Computed values

According to r²SCAN, LaZrPd6 (P4/mmm) (-0.75% uniaxial strain along [100]) has a DOS near EF (about ±0.2 eV) of 0.173 states/eV per atom, an E_strained − E_unstrained of 0.483 meV/atom and a σ_uniaxial (tensile > 0) of -1.196 GPa.

According to DFT-LDA, Pd6AuCu (P4/mmm) (-1.2% uniaxial strain along [001]) (remark: doubtful) has a DOS near EF (about ±0.2 eV) of 1.056 states/eV per atom.

According to GGA-PBEsol, Rh3PtCu4 (P2/m) (cell parameters taken from Co3PtCu4) has a DOS near EF (about ±0.2 eV) of 0.757 states/eV per atom.

According to HSE, LaKSeTe (R3m) has a V/N of 35.7 Å³ per atom.

At the r²SCAN+rVV10 level, Sr2WTiO6 (C2/m) shows a formation energy per atom of -3.11 eV per atom.

According to WC, Ir2Al3 (I4/mmm) (cell parameters taken from Co2Al3) has a DOS near EF (about ±0.2 eV) of 0.573 states/eV per atom.

At the PET-OMat-S (machine-learned potential) level, Pb2Mg6Se4Te3S (Fmm2) (remark: without LO-TO splitting) shows a highest Γ-point phonon frequency of 331 cm-1.

According to DFT-LDA, Cu2Ni3Sn2 (Cm) has a DOS near EF (about ±0.2 eV) of 0.645 states/eV per atom.

At the PET-MAD-S 1.6 (machine-learned potential) level, Pb2Cd3SeTe4 (Cm) shows a formation energy per atom of -0.49 eV per atom.

According to MACE-MPA-0 (machine-learned potential), Co2Ag3Cu3 (Amm2) (shear strain of +1.5% between the [010] and [001] directions) has an E_strained − E_unstrained of 0.634 meV/atom and a stress in shear of 0.959 GPa.

At the GGA-PBEsol level, Ba5Bi2OTe (P4/mmm) shows a V/N of 37.9 Å³ per atom.

According to rigid-ion Morse (force field), Ca2ZrTiO6 (P4/mmm) has a bulk modulus K of 181 GPa.

According to GGA-PBEsol, SrMg4O5 (C2/m) ((001) biaxial strain, ε = +4.5%) has a conduction-band effective mass of 0.31 mₑ.

At the r²SCAN level, Ta5Nb4 (Fmmm) (-0.75% [010] uniaxial strain) shows a V/N of 18.0 Å³ per atom.

At the LMBJ level, Mg2AgGaSeO3 (Cm) shows a conduction-band effective mass of 0.32 mₑ.

According to LDA (VWN), InGa2 (I4/mmm) has a DOS near EF (about ±0.2 eV) of 0.420 states/eV per atom and an avg. Fermi velocity vF of 12.98 10⁵ m/s.

According to GGA-PBEsol, BiInCl6 (R-3) has a softest optical mode frequency at q = 0 (negative if unstable) of 58.60 cm-1.

At the PET-OMat-S (machine-learned potential) level, TiWNi2Si4 (P2/m) shows a softest optical mode frequency at q = 0 (negative if unstable) of 85.28 cm-1.

At the DSH level, C4H5N3O5 (P-1) ((001) biaxial strain, ε = -0.75%) shows a computed Eg of 5.53 eV.

At the r²SCAN level, Hg3STe2 (Imm2) shows a bulk modulus K of 44 GPa.

At the GGA-PBEsol level, UFe3B2 (P6/mmm) (+4.5% biaxial strain in the (0001) plane, other dimensions held) shows a softest optical mode frequency at q = 0 (negative if unstable) of 67.56 cm-1.

At the r²SCAN+D3(BJ) level, C6H16B2Cl4N2 (P-1) ((001) biaxial strain, ε = +3%) (remark: doubtful) shows a hole effective mass (harmonic mean over directions) of 4.189 mₑ.

According to r²SCAN, Fe2PtPdNi2 (P4/mmm) has a polycrystalline shear wave velocity of 2.464 km s⁻¹ and a Debye temperature ΘD from the average sound velocity of 352.9 K.

According to PBEsol+DMFT, Ni2GaS3 (Cm) (ordered Cm structure) has a largest paramagnetic-state d-shell local moment at long times of 0.327 μB, a maximum instantaneous local moment of a d shell of 1.073 μB and a quasiparticle mass enhancement 1/Z of 1.815.